Simulation summary

At the HSE06 level, CaZnW<sub>2</sub>O<sub>8</sub> in I-4 (remark: doubtful: the cell and its end members may not have kept one structure) shows a mixing enthalpy with respect to I41/a CaWO<sub>4</sub> and I41/a ZnWO<sub>4</sub> of 33.33 meV per atom.